Simulation summary

Compound & Space group & Functional & Fermi-level density of states [per eV per atom] \\
\hline
Ca$_3$PtAl$_3$Sn$_2$ & No. 189 & r²SCAN & 0.30 \\